Pb2SnS2Se (P3m1) by RPBE -> calculated maximum gap around the Fermi energy 0.354 eV, calculated ε(lowest unoccupied) − ε(highest occupied) 0.354 eV
B1 hafnium nitride, (001) surface, 9.0 Å film by PBEsol -> workfunction 2.25 eV; vs experiment: HfN (Fm-3m): work function = 3.7 eV
Ga3AlAs4 (Cm) by PW91 (remark: doubtful: it includes the strain energy of another functional's geometry) -> formation enthalpy -0.40 eV per atom
TaNb2B2 (P4/mbm) by PBE -> density of states within about 0.4 eV of the Fermi energy 0.304 states/eV per atom, alloy formation enthalpy from the P4/mbm parent compounds Nb₃B₂ and Ta₃B₂ -5.106 meV atom⁻¹